When the Langmuir–Hinshelwood step cyclo[CH(O)CHCHCHCHCH](a) + O(a) → cyclo[CCHCH(O)CHCHCH](a) + OH(a) over Rh(211) is calculated with optB88-vdW//rev-vdW-DF2 (remark: not checked against measurements), the ΔE of reaction with adsorbates at infinite separation is 0.34 eV.
When the reaction CH3C(CH2)CH3* + O* → CH3C(CH2)CH2* + OH* on Mo(321) is calculated with r²SCAN+rVV10//rev-vdW-DF2 (remark: not checked against measurements), the ΔE of reaction with adsorbates at infinite separation is -0.19 eV.
When the surface reaction SiHF3_ads → SiF3_ads + H_ads on single-crystal Ir(111) is calculated with RPBE//rev-vdW-DF2 (remark: not checked against measurements), the ΔE of reaction with adsorbates at infinite separation is -1.23 eV.
We ran rev-vdW-DF2 on *CNH2 → *NH2 + *C on δ-Ni2Si(100) (Ni-terminated, cell axes b < a < c) (remark: not checked against measurements) and found that its ΔE of reaction with adsorbates at infinite separation is -0.02 eV.
When the reaction Ru(EtCp)2 → C14H17Ru* + H* (by C-H scission; Ru(EtCp)2 = bis(ethylcyclopentadienyl)ruthenium) at a full inhibitor layer of butylphosphonic acid (bound by BuPO3H2 → PC4H10O3* + ½ H2; 5.4 per nm²), less one molecule per cell, on bare tungsten(110) (surface cell area 1.48 nm²) is calculated with r²SCAN+rVV10 (remark: not checked against measurements; the reference layer relaxed to a lower form), the reaction energy before product desorption, relative to the separated reactants is 0.85 eV.
When the reaction Me-amd* + CH3OH* → HMe-amd* + CH3O* on Ni(111) (HMe-amd: N,N'-dimethylacetamidine, Me-amd: N,N'-dimethylacetamidinate) is calculated with r²SCAN+rVV10//rev-vdW-DF2 (remark: not checked against measurements), the ΔE of reaction with adsorbates at infinite separation is -0.36 eV.
We ran RPBE//rev-vdW-DF2 on MoO2I* → MoOI* + O* on the Si-terminated tetragonal MoSi2(112) surface (remark: this method puts whole depositions too far uphill; the surface itself rearranges) and found that its ΔE of reaction with adsorbates at infinite separation is 0.01 eV.
We ran r²SCAN+rVV10 on the reaction Si-CH3 + HCl → Si-Cl + CH4 of one molecule with one Si-CH3 bond in organosilicate glass (SiCOH) in porous form (methyl:Si = 2:3, cell formula Si27C18O45H54) (one bond chosen as representative, 1.84 Å long, coordination 3 O + 1 C at the attacked Si and 3 H + 1 Si at the leaving C, angles to the bond at that C 111°, 111°, 112°) (remark: this method missed its lab check on reaction energies; the glass is a bond-switching model) and found that its overall reaction energy from the separated molecule and glass to the reacted glass and gaseous by-product (negative if exothermic) is -1.11 eV.